First-principles data

At the r2SCAN level, Ta7Mo (Pmmm) shows a density of states within about 0.4 eV of the Fermi level of 1.111 states/eV per atom.
According to PBEsol, substitutional selenium on the nitrogen site (Se$_{\mathrm{N}}$) (next to 1 Hf and 5 Ti) in tetragonal Hf1 N4 Ti2 V1 (P4mm) (1/16 substitution) has a density of states within about 0.4 eV of the Fermi level of 0.541 states/eV per atom, a spin polarisation near the Fermi level of 5.10 %, a net spin moment of the cell of 0.777 μB and a largest spin moment on one atom of 0.159 μB.
According to PBEsol, hexagonal Ag1 Al3 Ta2 (P6$_3$/mmc) has a density of states within about 0.4 eV of the Fermi level of 0.315 states/eV per atom, a shear modulus (Hill average) of 104.2 GPa, a Young's modulus (Hill average) of 258.6 GPa, an elastic constant C11 of 297.9 GPa, an elastic constant C12 of 85.72 GPa and an elastic constant C13 of 99.04 GPa.
According to HISS, LaCo4B4 (P42/n) has a density of states within about 0.4 eV of the Fermi level of 0.245 states/eV per atom.
At the r2SCAN+D3(BJ) level, substitutional barium on the tantalum site (BaTa) (site 2 of 2) in 6R-TaSe$_2$ (R3m) (1/8 substitution) shows a density of states within about 0.4 eV of the Fermi level of 0.462 states/eV per atom.
At the r2SCAN+D3(BJ) level, Sb2AsS2 (C2/m) shows a density of states within about 0.4 eV of the Fermi level of 0.016 states/eV per atom.
According to AM05, orthorhombic Cu10 Sc1 Zr1 (Pmmm) has a density of states within about 0.4 eV of the Fermi level of 0.655 states/eV per atom.
According to LDA, substitutional scandium on the tin site (ScSn) (10-fold site) in hexagonal Pt2 Sn3 (P6$_3$/mmc) (dopant: Sc, 4.17%) has a density of states within about 0.4 eV of the Fermi level of 0.341 states/eV per atom.